Computed values

Within optPBE-vdW, Sn3Ge3Se2Te4 (Cm) is found to have a volume of 30.1 Å³ per atom.
HgZn4Te5 (I-4m2) (+1.2% shear strain between [100] and [001]) was studied in PET-OMat-S (machine-learned potential), where its lowest optical phonon at the zone centre (negative if imaginary) equals 26.60 cm⁻¹.
Ni$_{2}$DyO$_{6}$ (P$\bar{3}$1m) was studied in GGA-PBEsol (remark: doubtful: a reported test of magnetic order or of stability may not show what is said of it), where its net moment equals 0.66 μB per atom.
Within GGA-PBEsol, Zn$_{4}$MgS$_{3}$Te$_{2}$ (Imm2) (ε_[100] = +2%, uniaxial) is found to have a lowest optical phonon at the zone centre (negative if imaginary) of 39.01 cm⁻¹.